Simulation summary

According to optB88-vdW//rev-vdW-DF2, the reaction Cu(P(CH3)3)(acac)* → Cu(P(CH3)3)* + acac* on Al-terminated θ-CuAl2(001) (acac: acetylacetonate) (remark: this method puts whole depositions too far uphill; a bond is so stretched that an adsorbate may be little more than its pieces; the surface itself rearranges) has a reaction energy (each species adsorbed separately) of -0.63 eV.